[r2SCAN+rVV10] S2 Se2 Sn1 Sr3 (space group P31, No. 144): D_calc = 4.37 g/cm3, decomposition energy ΔEd (compound minus competing phases) = 22 meV atom⁻¹, crystal binding energy relative to isolated atoms = 4.55 eV/atom
[r²SCAN] Ca2BeZn3P4 (space group P-3m1), (02-21) surface: ionisation energy = 4.05 eV
[r2SCAN+rVV10] Au1 F6 Li1 (space group R-3, No. 148): enthalpy of formation = -1.66 eV/atom
[r²SCAN] K1 Li2 O24 Si8 Ti4 (space group P-1, No. 2): K0 = 57 GPa
[r²SCAN] Ag3 Ga3 O12 Te2 (space group Ia-3d, No. 230): shear modulus = 50 GPa, modulus of elasticity = 132 GPa
[r2SCAN+rVV10] Ag1 La1 O1 S1 (space group P4/nmm, No. 129): enthalpy of formation = -2.25 eV/atom
[B3LYP] Al1 Bi7 Ge1 O28 Si7 (space group P1, No. 1): enthalpy of formation = -2.20 eV/atom
[HSE] Rb5AgP2 (space group R-3m): theoretical electronic band gap = 1.35 eV